unsupported 2-cation-layer (100) slab cleaved from ferroelectric o-HfO2 (Pca21), c-axis polarization, 2 H2O added to each side of the slab, in-plane cell area 25 Å² / r2SCAN+rVV10 (remark: the same calculation in HSE06 missed its lab check; sensitive to the arrangement of H; the k-mesh can miss a band edge) / IE from the bulk valence band edge (two-face mean): 6.10 eV
unsupported 8-cation-layer (101) slab cleaved from ferroelectric o-ZrO2 (Pca21), polar c axis, +1.5% in-plane biaxial strain, unpassivated / r2SCAN+rVV10 (remark: not checked against measurements; it may have no barrier to the lower form; only metastable; the k-mesh can miss a band edge) / ionization energy at the positive polar face: 5.39 eV / IP (P⁻ surface): 6.65 eV / electron affinity (positive polarization face): 1.93 eV / electron affinity of the negative polar surface: 3.18 eV / calculated band gap Eg (counting any surface states): 3.47 eV
free-standing Hf0.5Zr0.5O2 slab (parent phase: monoclinic P21/c, orientation: (110), cation layers: 8), ordering: alternating Hf/Zr planes, biaxial strain: -1.5%, adsorbates: none / r2SCAN+rVV10 (remark: the same calculation in HSE06 missed its lab check; the k-mesh can miss a band edge) / depth of the bulk valence band maximum below the higher of the two surface vacuum levels: 6.27 eV / depth of the bulk valence band maximum below the lower of the two surface vacuum levels: 6.22 eV